DFT results

Compound  System  Theory  Remark  Result
gallium phosphide  niobium at the gallium position (Nb_Ga), charge +1, spin 1/2, about D2d symmetry, nucleus: P with 3 Ga at 2.39 to 2.41 Å and 1 Nb at 2.42 Å, 2.42 Å from the atom with the most spin, mean of 4 alike  DD-PBE0 on HSE06 geometries  -  net spin on the atom (in its Voronoi cell) 0.011 electrons
substitutional Sc at the Σ5(210)[001] symmetric tilt grain boundary in fcc Cu  1 Sc per 0.14 nm² of GB, tension ⊥ GB, 0 K, fixed lateral cell, 30-site bicrystal, min. lateral size 3.6 Å, GB–GB distance 12 Å  DFT (r2SCAN)  a rearranged structure's, as it gave way in part first, so it may depend much on the loading steps  mean lateral stress (at the highest normal stress, tension positive) 9.6 GPa; shear stress on the boundary plane (at the highest normal stress) 0.0 GPa
hydroxylated alpha-Al2O3 (0001) carrying 15.3 × 10¹⁴ bridging OH/cm²  gain peak (mostly the O-H stretch of hydrogen-bonded OH bonded to two Al; the higher in wavenumber of 2 such) in the infrared difference spectrum (after less before, reacting groups only, field normal to the surface, 20 cm-1 line width) of the step O-SiMe3* + AlMe3 → O-AlMe2* + SiMe4 (earlier: SiMe3(NMe2) binds at O-H and loses NMe2 as HNMe2), cell area 1.4 nm²  r2SCAN+rVV10  not checked against measurements; the product may have lower forms  infrared intensity gained (per cell, as that of one line of the same height) 71 km/mol
amorphous ternary oxide containing indium and gallium in a mole ratio of 1 to 1  In atom (bonded to 4 O; to 5 O without the defect; 2.44 Å from the defect) at an O vacancy (charge 0; the missing O was bonded to 3 In and 1 Ga; nearest metals In at 1.6 Å, In at 2.0 Å, Ga at 2.4 Å, In at 2.4 Å and In at 3.7 Å)  DFT (r2SCAN)  such values missed their lab check, which had only other elements; a learned potential made the glass  quadrupole coupling C_Q of ¹¹⁵In 182 MHz; field-gradient asymmetry η 0.61